Calculated properties

r2SCAN+U gives Rb$_{2}$Co$_{3}$F$_{8}$ (space group C2/m) a net spin moment of 0.69 Bohr magnetons per atom. r²SCAN predicts that Pu2NaF7 (space group #166) has a net spin moment of 0.00 Bohr magnetons per atom. r²SCAN gives Sr$_{4}$In$_{2}$Ga (space group R-3m) a net spin moment of 0.14 Bohr magnetons per atom. r2SCAN+rVV10 gives PaHSI (space group R3m) a net spin moment of 0.25 Bohr magnetons per atom.